Simulation summary

Compound, Space group, Case, Functional, Remark, Result
ordered Hf1.5Ti0.5Pt3, "Amm2, orthorhombic", "+1% biaxial strain in the (001) plane, other dimensions held", r²SCAN, -, mean distance to the closest neighbouring atom 2.732 Å; min. Ti–1NN distance 2.690 Å; distance from Ti to its farthest first-shell neighbor 3.460 Å
NbMoF6, R-3, on the lattice of VMoF6, PBEsol, doubtful, mean distance to the closest neighbouring atom 2.039 Å; average distance from the Nb site to its 6 nearest neighbors 2.038 Å
ordered InP0.4Sb0.6, "Immm, orthorhombic", +3.38% shear strain between [100] and [001], r²SCAN, -, mean distance to the closest neighbouring atom 2.816 Å; min. P–1NN distance 2.659 Å; distance from P to its farthest first-shell neighbor 2.927 Å
YAgCd, "C2/m, monoclinic", on the lattice of YAgAl, PBEsol, -, mean distance to the closest neighbouring atom 2.749 Å; average distance from the Cd site to its 10 nearest neighbors 3.017 Å
WCu5, "Amm2, orthorhombic", "-4.5% biaxial strain in the (100) plane, other dimensions held", r²SCAN, -, mean distance to the closest neighbouring atom 2.404 Å; min. W–1NN distance 2.406 Å; distance from W to its farthest first-shell neighbor 2.590 Å
Sc2SiSe, "R-3m, rhombohedral", "+3% uniaxial strain along [11-20], other dimensions held", r²SCAN, -, mean distance to the closest neighbouring atom 2.724 Å; min. Sc–1NN distance 2.699 Å; distance from Sc to its farthest first-shell neighbor 2.851 Å
Ir4SiGe, Pmn21, +3.6% shear strain between [100] and [001], r²SCAN, -, mean distance to the closest neighbouring atom 2.447 Å; min. Si–1NN distance 2.402 Å; distance from Si to its farthest first-shell neighbor 2.548 Å
Sr3Ni, "P6322, hexagonal", on the lattice of Sr3Pt, r²SCAN, -, mean distance to the closest neighbouring atom 3.007 Å; average distance from the Ni site to its 6 nearest neighbors 3.007 Å
Fe2CoNi4, "Imm2, orthorhombic", on the lattice of Fe2PtNi4, PBEsol, -, mean distance to the closest neighbouring atom 2.504 Å; average distance from the Co site to its 12 nearest neighbors 2.521 Å
beta-MoB, Cmcm, "+1% biaxial strain in the (100) plane, other dimensions held", r²SCAN, -, mean distance to the closest neighbouring atom 2.096 Å; min. B–1NN distance 1.862 Å; distance from B to its farthest first-shell neighbor 1.862 Å
SrGaSiH, "P3m1, trigonal", "+2.4% biaxial strain in the (10-10) plane, other dimensions held", HSE06, doubtful: two programs disagree under PBEsol, mean distance to the closest neighbouring atom 2.121 Å; min. Ga–1NN distance 1.765 Å; distance from Ga to its farthest first-shell neighbor 1.765 Å
RuPd3Ir2Si3, Amm2, on the lattice of RuPd3Ni2Si3, r²SCAN, -, mean distance to the closest neighbouring atom 2.355 Å; average distance from the Ir site to its 12 nearest neighbors 2.646 Å
ordered Sn0.4Ge0.6Se, "Immm, orthorhombic", "+3% biaxial strain in the (001) plane, other dimensions held", r²SCAN, -, mean distance to the closest neighbouring atom 2.892 Å; min. Ge–1NN distance 2.862 Å; distance from Ge to its farthest first-shell neighbor 2.986 Å
MnGa4, "Im-3m, cubic", "+2% biaxial strain in the (110) plane, other dimensions held", PBEsol, not the ground state, mean distance to the closest neighbouring atom 2.415 Å; min. Mn–1NN distance 2.403 Å; distance from Mn to its farthest first-shell neighbor 2.434 Å
Pb2Cd3SeTe4, "I4mm, tetragonal", on the lattice of Pb2Zn3SeTe4, r²SCAN, -, mean distance to the closest neighbouring atom 2.903 Å; mean distance between the Cd site and its first-shell neighbors 2.984 Å
MgScAlTe4, "I-4, tetragonal", "+1% uniaxial strain along [110], other dimensions held", HSE06, -, mean distance to the closest neighbouring atom 2.684 Å; min. Sc–1NN distance 2.801 Å; distance from Sc to its farthest first-shell neighbor 2.805 Å